CuAu-I ordered In₀.₅Ga₀.₅As (space group P4̄m2, tetragonal), Ir at the Ga position, In and Ga in alternate (001) planes (the real alloy is mostly random), charge +2, atom: As with 1 Ir at 2.37 Å, 1 Ga at 2.56 Å and 2 In at 2.70 Å, 2.4 Å from the defect by r2SCAN ΔSCF (remark: such values missed their lab check; one k-point can split like atoms by about 0.3 eV; less sure, as charge may have moved towards the hole) → As 3d core-electron binding energy shift (ΔCEBE) relative to the pristine lattice 0.66 eV, final-state contribution to the As 3d core-level shift relative to the perfect crystal -0.22 eV